First-principles data

formula	symmetry	method	result	measured
rhombohedral Y2O3	No. 167	DFT-PBEsol	calculated direct band gap 4.56 eV	Y2O3 (cubic, Ia-3): band gap 5.6 eV
HgGa2O4	Fd-3m	DFT-HSE06	magnetic moment 0.00 μB per atom	-